- OH-terminated amorphous SiO₂ (4.1 OH nm⁻²), reaction O-H* + HfCl4 → O-HfCl3* + HCl at a full inhibitor layer of butyl(dimethylamino)dimethylsilane (bound by SiMe2(nBu)(NMe2) + H* → SiC6H15* + C2H7N; 2.1 per nm²), 1.45 nm² periodic slab, gas held at 10 Pa: transition-state theory on ωB97M-V//r2SCAN+rVV10 (remark: not checked against measurements; an unconfirmed saddle; one patch of a glass that a learned potential made; the slab has a lower form; with estimated vibrations) Arrhenius activation energy of the surface reaction starting from the adsorbed state at 250 °C 0.94 eV, log10[k(250 °C)/s⁻¹] for the adsorbed precursor state reacting 4.0, log10 of the back-reaction rate constant in s⁻¹ at 250 °C 11.5, log10 of the reaction probability per impingement at T = 250 °C -4.0
- amorphous Si3N4 with 4.3 NH2 and 4.3 NH per nm², reaction Mo(CO)6 → Mo(CO)5* + CO at a full inhibitor layer of butylamine (bound by BuNH2 → C4H11N*; 1.7 per nm²), less one molecule per cell,, 1.16 nm² cell, gas at 10 Pa: transition-state theory on r2SCAN+rVV10 (remark: not checked against measurements; its edge-sharing tetrahedra may be unusually reactive; one patch of a glass that a learned potential made; the slab has a lower form; with estimated vibrations) Arrhenius activation energy of the surface reaction starting from the adsorbed state at 250 °C 1.13 eV, log10 of the frequency factor for reaction of the adsorbed molecule in s⁻¹ at 250 °C 12.2, log10[k(250 °C)/s⁻¹] for the adsorbed precursor state reacting 1.3, log10 of the back-reaction rate constant in s⁻¹ at 250 °C 7.4, log10 of the reaction probability per impingement at T = 250 °C -10.5